Calculated properties

Within PBE, a (1 0 0)-oriented InAl2P2As surface (Imm2, no. 44) (4.0 Å thick) (remark: doubtful: it includes the strain energy of another functional's geometry) is found to have a γ_surf of 0.58 J/m^2.

Cd substituting for Al in ordered Sc0.5In0.25Al0.25N (Pmm2, no. 25) (1 out of 4) was studied in LDA (remark: doubtful: it includes the strain energy of another functional's geometry), where its substitution energy E_sub equals 4.20 eV.